Calculated properties

Calculations on Na2ThSnS4 (No. 10) with r2SCAN yield a volume of 24.6 Å3/atom.

With r2SCAN, we obtain for SrPt2Zn3 (No. 191) (+3.38% [11-20]/[1-100] shear strain) a mean nearest-neighbour (NN) spacing of 2.692 Å, a shortest center-to-vertex distance in the Zn coordination polyhedron of 2.590 Å and a distance from zinc to the furthest atom in its first coordination sphere of 2.827 Å.

Calculations on AgInSn (No. 10) with BEEF-vdW yield a DOS within ~0.2 eV of E_F of 0.420 states/eV per atom.

With r2SCAN, we obtain for Ca4Cd4Si3Ge (No. 107) a theoretical density of 4.549 g/cm3, a mean nearest-neighbour (NN) spacing of 2.897 Å, a cell parameter a of 6.194 Å, a lattice parameter c of 14.59 Å, an average distance from Ge to its 9 nearest neighbors of 3.011 Å and an average distance from Si to its 9 nearest neighbors of 2.999 Å.

With PET-OMat-S (machine-learned potential), we obtain for Hf3VSi4 (No. 47) a formation energy of -0.37 eV per atom.

Calculations on reidite-type HfSiO4 with HSE06 yield a theoretical lowest direct band-gap energy E_dir of 6.885 eV.

Calculations on RhPdZnGa (No. 99) with PBEsol yield a volume of 13.6 Å3/atom.

Calculations on CaMg2Pt2 (No. 139) with LDA yield a DOS within ~0.2 eV of E_F of 0.351 states/eV per atom.

With r2SCAN, we obtain for Li2AgPSe2S2 (Fmm2) (remark: doubtful) an average electron effective mass of 0.56 m_e.

With WC, we obtain for Sr2LaAgF8 (I4/mmm) a formation energy of -3.47 eV per atom.

Calculations on NbMnRuIr (No. 216) (under biaxial strain of +1% in the (111) plane) with r2SCAN yield a volume of 15.2 Å3/atom.

Calculations on Al2Ga2As3Sb (No. 38) with r2SCAN yield a volume of 24.4 Å3/atom.

Calculations on Fr2MgZnI6 (No. 164) with OFR2 yield an average electron effective mass of 0.62 m_e.

Calculations on Ga2BN2P (No. 44) with HSE06 yield a theoretical lowest direct band-gap energy E_dir of 2.397 eV.

Calculations on Ba3CaFe2O9 (No. 164) with r2SCAN yield a formation energy of -2.35 eV per atom.

Calculations on Sr2CaSSe2 (No. 15) with PET-OMat-S (machine-learned potential) yield a formation energy of -2.07 eV per atom.

With r2SCAN, we obtain for Mg2SnGeSe6 (No. 146) a volume of 23.6 Å3/atom.

Calculations on MgCd2Te3 (No. 6) with PBEsol+D3(BJ) yield a mixing energy relative to MgTe and CdTe in the R3m structure of 2.579 meV per atom.

With r2SCAN, we obtain for Mg2ZnCd2S2Te3 (Cm) an average electron effective mass of 0.17 m_e.

Calculations on Ca2Zn3Se5 (No. 160) with DD-r²SCANH+SOC yield a theoretical lowest direct band-gap energy E_dir of 2.823 eV.

Calculations on Sc2SSe2 (No. 71) with LDA yield a volume of 21.5 Å3/atom.

Calculations on Ag2CdO4 (No. 88) with PBE0 yield a theoretical lowest direct band-gap energy E_dir of 2.840 eV.

Calculations on La4CuAu2Ge (Pmm2) with MACE-MPA-0 (machine-learned potential) yield a shear modulus (VRH average) of 13.51 GPa, a VRH Young's modulus of 37.17 GPa, a max. Γ phonon freq. (computed cell) of 129.9 cm⁻¹, a mixing energy relative to La4Au3Ge and La4Cu3Ge in the Pmm2 structure of 5.168 meV per atom, a VRH Poisson's ratio of 0.376 and a polycrystalline longitudinal sound velocity of 2.876 km/s.

Calculations on Ta4Au (No. 87) with PBEsol yield a DOS within ~0.2 eV of E_F of 0.854 states/eV per atom.